DFT results

LuYSi2O7 (space group C2) by DFT-r2SCAN -> dNN(Si–O) 1.62 Å, dNN(Lu–O) 2.20 Å, dNN(Y–O) 2.24 Å
Hf3ZrCN3 (space group Pm-3m, no. 221) by DFT-r2SCAN (remark: metallic, and in good metals electrons carry most of the heat) -> bulk-to-shear modulus ratio 1.46, vl 6.60 km s⁻¹, vt 3.95 km s⁻¹, average elastic wave velocity vm 4.37 km s⁻¹, θD 570 K, minimal lattice thermal conductivity (k_min) 1.5 W/m-K